Formula  Space group  System  Functional  Remark  Electron effective mass [m_e]
trigonal PbZnSSe  P3m1, No. 156  -  DFT-LDA  doubtful: the gap is so narrow that the bands may be inverted  0.30
orthorhombic ordered Hf$_{0.25}$Zr$_{0.75}$O$_{2}$  Pmmm, No. 47  -  optB88-vdW  -  0.84
cubic AlP  -  -  r²SCAN  -  0.32
orthorhombic MoCrO$_{6}$  Amm2, No. 38  +0.75% isotropic strain within the (001) plane  LAK  -  0.95
Al4TeSe2S  P3m1  -1.6% uniaxial strain along [1-100]  DFT-LDA  doubtful: the gap is so narrow that the bands may be inverted  0.45
rhombohedral Sc$_{2}$In$_{2}$AlN$_{5}$  R3m, No. 160  [0001] axis strained uniaxially by -0.75%  GGA-PBEsol  -  0.41
rhombohedral GaScAl$_{2}$O$_{6}$  R3, No. 146  -  AM05  -  0.46
YAl7N8  Cmmm  -  GGA-PBE  doubtful  0.40